Simulation summary

Formula & Symmetry & Functional & Electronic DOS in a window of about ±0.2 eV centered on the Fermi energy [states/eV per atom] \\
\hline
ZrSiCSn & Pmm2 & DFT-PBE & 0.683 \\